1. monoclinic HfO₂, O-site F next to Hf-site Lu, charge -1, spin 1/2, on the O site with 3 Hf at a mean 2.08 Å, about C1 symmetry, nucleus: Hf with 7 O at 2.05 to 2.24 Å, 3.38 Å from the atom with the most spin: DD-PBE0 on HSE06 geometries (remark: hardly checked against measurements for such a metal; the orbital term is left out, and may be large; the isotropic part lacks core polarization) isotropic component of the ¹⁷⁷Hf hyperfine tensor 19.2 MHz, ¹⁷⁷Hf dipolar HFC A_dip (A∥ = A_iso + 2A_dip) -0.99 MHz